Calculated properties

HISS run on interstitial H near the interface of SiO2 on relaxed Si0.25Ge0.75(001), 0.4 Å into the Si0.25Ge0.75 from interface 1, bonded to 2 Si at charge +1, bonded to 1 Si at charge -1 (remark: one site in one model; shallow levels aren't counted; its rebonding leaves an atom further out short of a bond) finished: charge state with minimum formation energy at the Si0.25Ge0.75 VBM = 1 e, stable charge state at the CBM of Si0.25Ge0.75 = -1 e